Simulation summary

formula  system  theory  remark  result
bare Ni(111)  etch step Cl2(g) → 2 Cl (each on 3 Ni) (Cl2 breaking its Cl-Cl bond), 0.83 nm² cell  r2SCAN+rVV10  not checked against measurements; no saddle was found  ΔE‡ relative to the initial state 0.00 eV
otherwise clean germanium (001)-(2×1) surface  reaction NH* → N* + H* (decomposition of an adsorbed fragment; the group's H moves to a surface Ge atom that is bonded to its site) bridging neighbouring atoms of two dimers in one row (Ge and Ge), surface supercell of 2.56 nm²  HSE06-D3(BJ)//r2SCAN+rVV10  r2SCAN+rVV10 missed its lab check on barriers; the surface rearranged as it relaxed  activation barrier 2.60 eV; reverse barrier height E_b,rev 1.46 eV
amorphous-phase HfSiO4  reaction Si-O + CH3OH → Si-OCH3 + H-O of one molecule with one Si-O bond, for one 1.63 Å bond taken as typical, with O (linking 1 Si and 1 Hf at 137°) displaced from the attacked Si (4-fold coordinated by O)  PBE0-D3(BJ) on r2SCAN+rVV10 geometries  barely checked against measurements; a learned potential made the glass; other bonds change too; probably about 0.2 eV too low, to judge by coupled cluster on molecules; the search is unsure in glasses with a metal; the highest of 2 saddles; includes the molecule's move from another atom, where it may react more easily; the attacked bond doesn't fully break; a higher saddle may lie on the way  ΔE‡ relative to the molecule's lowest minimum beside the bond 1.83 eV
bare wurtzite ZnO(10-10)  etch step *OH + *OH → *O + H2O(g) (H2O forming from OH and a neighbouring OH; once the site has reacted with 2 HF), 1.34 nm² cell  rev-vdW-DF2//r2SCAN+rVV10  not checked against measurements; the initial surface may have a lower form  energy barrier 1.65 eV; backward barrier from the surface-bound products 1.16 eV